compound; symmetry; system; theory; remark; result
Fe2CoB2; Immm; -; r²SCAN; -; formation energy -0.17 eV/atom
Sm2Fe17N3; R-3m; -; r²SCAN; metallic, and in good metals electrons carry most of the heat; "bulk over shear modulus 1.77; longitudinal sound speed 5.92 km/s; transverse sound speed 3.36 km/s; mean sound speed 3.73 km/s; Debye temperature 477 K; minimum lattice thermal conductivity 1.3 W/(m K)"
Rb2LaBiTe4 (rubidium lanthanum bismuth telluride); P2/m; -; HSE06; -; computed band gap 2.10 eV
HfSb2 (hafnium antimonide); P4/nmm; Sb-121 Mossbauer data; r²SCAN; -; mean isomer shift against InSb -0.13 mm/s
intermetallic HfRhPtZn; F-43m; -; r²SCAN; -; "reflectance (450 nm) 42 %; reflectance (550 nm) 33 %; reflectance (633 nm) 46 %; reflectance (650 nm) 49 %"
CaFe6Ge6 (calcium iron germanide); P6/mmm; -; r²SCAN; -; "reflectance (450 nm) 47 %; reflectance (550 nm) 51 %; reflectance (633 nm) 51 %; reflectance (650 nm) 51 %"
LaCo2As2 (lanthanum cobalt arsenide); I4/mmm; -; r²SCAN; -; "shear modulus 57.3 GPa; Young's modulus 144 GPa; Poisson ratio 0.26; density 7.83 g/cm³; hydrostatic bulk modulus 93.6 GPa; universal anisotropy index 1.8"
CuMg2WO6 (copper magnesium tungsten oxide); P21/c; -; r2SCAN shifted to the HSE06 gap; -; "refractive index at 589 nm (at 47° from c) 2.10; refractive index at 589 nm (along b) 2.26; refractive index at 589 nm (at 17° from a) 2.32"
CaMn4O8; R-3m; -; r2SCAN+U; -; "electrons per atom (filled shells, Mn 3d) 4.9; band centre from the Fermi level (filled shells, Mn 3d) -5.19 eV; electrons per atom (filled shells, O 2p) 5.0; band centre from the Fermi level (filled shells, O 2p) -4.87 eV"
intermetallic V4Mo4Cr; I4/mmm; -; r²SCAN; -; "colour CIELAB (L*) 82; colour CIELAB (a*) 0.00; colour CIELAB (b*) 2; colour CIELAB (C*) 2"
CaAu4Ge (calcium gold germanide); Pmma; -; r²SCAN; -; computed band gap with spin-orbit coupling 0.00 eV
SrY2Se3 (strontium yttrium selenide); Immm; -; r2SCAN+rVV10; -; "elastic constant (C11) 124 GPa; elastic constant (C12) 17.1 GPa; elastic constant (C13) 76.2 GPa; elastic constant (C22) 175 GPa; elastic constant (C23) 17.9 GPa; elastic constant (C33) 128 GPa"
Hf2InB (hafnium indium boride); P63/mmc; -; r²SCAN; -; "plasma frequency 4.49 eV; rms Fermi velocity 5.49 ×10⁵ m/s; resistivity times mean free path 14.1 ×10⁻¹⁶ Ω m²; lowest plasma frequency 2.40 eV; highest plasma frequency 5.23 eV; resistivity times mean free path along best axis 10.7 ×10⁻¹⁶ Ω m²"
ε-Ag3Sn; -; -; r²SCAN; -; "permittivity at 633 nm (ε1) -5.6; permittivity at 633 nm (ε2) 25"
CsBi3S5; Pnma; -; r2SCAN+rVV10; -; computed band gap 1.71 eV
NaPu2F8 (sodium plutonium fluoride); P-1; -; HSE06; -; computed least direct gap 0.30 eV